First-principles data

Within DFT-r2SCAN, CuAs in P6₃/mmc, hexagonal is found to have a total magnetic moment per atom of 0.00 Bohr magnetons per atom.